Q: What does r²SCAN give for tantalum ruthenium silicide (Ta2Ru5Si) (No. 55)?
A: The elastic constant (C44) is 169 GPa, the elastic constant (C55) is 171 GPa and the elastic constant (C66) is 102 GPa.

Task: estimate the r²SCAN result for AgGa4Sn intermetallic (No. 12).
Answer: shear modulus 10.3 GPa, Young's modulus 29.2 GPa, Poisson ratio 0.42, density 6.74 g/cm³, hydrostatic bulk modulus 58.3 GPa and universal anisotropy index 3.7